Q: What does LDA give for SnMoS4 (P-6m2)?
A: The volume is 19 Å³ per atom.

Q: What does SevenNet-0 (machine-learned potential) give for tetragonal NbZrSnBaO₆ (P4mm)?
A: The volume is 15 Å³ per atom.

Task: estimate the PET-OMat-S+D3(BJ) (machine-learned potential) result for 1T-SnSSe (50% unlike-species pairs, P3m1 ordering).
Answer: energy relative to the P3m1 order with 40% unlike pairs 1.204 meV/atom

Task: estimate the HSE06@PBE result for orthorhombic CaBa₂As₂ (Cmc2₁) ((001) biaxial strain, ε = +1.2%).
Answer: calculated band gap 1.6 eV